Simulation summary

RPBE//rev-vdW-DF2 run on loss of one H atom from adsorbed CHCHCHCHCCH to the Mo(111) surface, leaving CHCCHCHCCH* and H* finished: reaction barrier measured from the adsorbed reactant = 0.44 eV
optB88-vdW//rev-vdW-DF2 run on the reaction cyclo[BBB]* → BBB* on Ru(0001) (remark: the same calculation in rev-vdW-DF2 missed its lab check) finished: reaction barrier measured from the adsorbed reactant = 0.10 eV
optB88-vdW//rev-vdW-DF2 run on decomposition of adsorbed CH2CCO to adsorbed CH2C and adsorbed CO on the Rh(111) surface (remark: the same calculation in rev-vdW-DF2 missed its lab check) finished: reaction barrier measured from the adsorbed reactant = 0.22 eV, transition-state energy referenced to the vapour-phase reactant = -2.77 eV
RPBE//rev-vdW-DF2 run on loss of one H atom from adsorbed CH3CH(CH3)OH to the Ir(111) surface, leaving CH3C(CH3)OH* and H*, at a fluorine precoverage of 11.6 atoms per nm², in-plane cell area 1.03 nm² (remark: the barrier may be too low, as DFT didn't follow the whole path) finished: reaction barrier measured from the adsorbed reactant = 0.66 eV